Simulation summary

La<sub>2</sub>TiN<sub>3</sub> in C2/c, (010) face by r2SCAN → surface energy γ 0.91 J m⁻²
LiCdSb in P6<sub>3</sub>mc, (11-20) face by r2SCAN → surface energy γ 0.41 J m⁻²
Ba2PI in R-3m, (0001) surface by r2SCAN → surface energy γ 0.33 J m⁻²
SrCaYRuO<sub>6</sub> in Pc, (001) face by r2SCAN → surface energy γ 1.19 J m⁻²
Cs<sub>3</sub>AuSn<sub>4</sub> in Pmmn, (100) face by r2SCAN → surface energy γ 0.24 J m⁻²
Ca5Ni3 in I4/mcm, (102) surface, no spin by r2SCAN → surface energy γ 0.70 J m⁻²
Sc<sub>5</sub>O<sub>7</sub> in P-1, (-112) face by r2SCAN → surface energy γ 1.08 J m⁻²
FeCrO<sub>3</sub> in R-3, (10-17) face by r2SCAN → surface energy γ 1.41 J m⁻²
Lu2FeAl3 in R-3m, (01-15) surface by r2SCAN → surface energy γ 1.67 J m⁻²
Co<sub>8</sub>Zn in I4/mmm, (110) face by r2SCAN → surface energy γ 2.15 J m⁻²
A15 Mo<sub>3</sub>Sn in Pm-3n, (310) face by r2SCAN → surface energy γ 2.33 J m⁻²
MgCdGe<sub>2</sub>P<sub>4</sub> in I-4, (100) face by r2SCAN → surface energy γ 0.88 J m⁻²